WZ Al0.75Sc0.25N(0001) between (0001)-oriented zirconium plates with no voltage across them, 8-cation-layer film, minority cations ordered in zigzag chains, hcp-Zr electrodes strained to the film lattice, monodomain by RPBE on r²SCAN+rVV10 geometries (remark: not checked against measurements; an interface reacted) => out-of-plane E-field in the film (negative if depolarizing) 4.8 MV/cm
wz-Al0.75Sc0.25N with a cation-site Lu concentration of 2.08%, stress-free, Al35Sc12LuN48 SQS supercell, one configuration by GGA-PBEsol => longitudinal wave velocity along the c axis at constant electric displacement 8.71 km s⁻¹
wurtzite GaN (P63mc), As on N's site next to a vacancy of Ga, net spin 1 μB at charge 0 and 0 μB at charge -1 by r²SCAN (remark: the same atoms are lower as another defect; it has rearranged away from the named sites; the carrier changes its orbital on the way; one vibration describes it poorly; a real capture probably passes through an excited state; one charge is never the lowest (negative U); from an extrapolated curve; such barriers missed their lab check, and real ones can be far lower) => classical electron capture barrier at charge 0 from the configuration coordinate diagram 1.05 eV, E_b (Marcus), electron capture, q = 0 0.40 eV, hole capture barrier from Marcus theory (initial charge state -1) 0.01 eV
gas-phase dissociative ionization e⁻ + Hf(MeCp)2Me → Hf(MeCp)Me + MeCp⁺ + 2 e⁻ by PBE0-D3(BJ)//ωB97X-D3(BJ) (remark: not checked against measurements; a ground state's spin is unsure) => thermochemical threshold at 0 K 12.57 eV
clean TiN (100) facet, reaction MoCl5 → MoCl4* + Cl* at a full inhibitor layer of hexafluoroacetylacetone (enol) (bound by Hhfac → C5HO2F6* + ½ H2; 2.8 per nm²), supercell area of 1.78 nm² by r²SCAN+rVV10 (remark: not checked against measurements; an unconfirmed saddle) => apparent activation energy relative to the separated reactants -0.02 eV, ΔE_TS, inhibited minus uninhibited surface, each at its best site 5.61 eV
unsupported 8-cation-layer (110) slab cleaved from ferroelectric o-Hf0.5Zr0.5O2 (Pca21), polar axis: c, ordering: alternate Hf/Zr planes, surface substitution: O → 2 Cl, count on each face: 1 per 37 Å² cell by PBEsol on r²SCAN+rVV10 geometries (remark: not checked against measurements) => E_surf (mean of both faces, relative to the crystal and free HCl and H2O at 0 K) 0.54 J/m², ΔE vs. bulk m-phase (P21/c) and free HCl and H2O at 0 K 210.5 meV per cation, total energy of the corresponding bulk phase relative to the bulk m-phase (P21/c) 55.8 meV per cation, E_sub per substitution of 2 Cl for one O on the pristine slab, using HCl and producing H2O (negative when energetically favoured) -2.418 eV, magnitude of the vacuum potential step across the slab 0.00 eV
amorphous Al2O3 with 7.2 OH per nm², reaction [C4H12NSi]* + Mo(MeCp)(CO)2(NO) → [C4H12NSi]Mo(MeCp)(CO)(NO)* + CO (Mo(MeCp)(CO)2(NO) = dicarbonyl(methylcyclopentadienyl)(nitrosyl)molybdenum) at a full inhibitor layer of bis(dimethylamino)dimethylsilane (bound by SiMe2(NMe2)2 + H* → SiC4H12N* + C2H7N; 1.8 per nm²), less one molecule per cell,, 1.11 nm² cell by r²SCAN+rVV10 (remark: an unconfirmed saddle; one patch of a glass that a learned potential made; the slab has a lower form) => d_TS(Mo–N), reacting atoms 2.70 Å, d_TS(Mo–C), reacting atoms 2.41 Å
amidinate transfer from Al(Me-amd)I* to the Al/Rh-terminated RhAl(110) surface to give AlI* and Me-amd*, Me-amd: N,N'-dimethylacetamidinate by harmonic transition-state theory on r²SCAN+rVV10//rev-vdW-DF2 (remark: the same calculation in rev-vdW-DF2 missed its lab check on barriers; a pose with a barely broken bond is lower; DFT didn't follow the whole path) => log10 k_f(200 °C) in s⁻¹ 2.8, log10 k_f(300 °C) in s⁻¹ 4.1, log10 k_f(400 °C) in s⁻¹ 5.0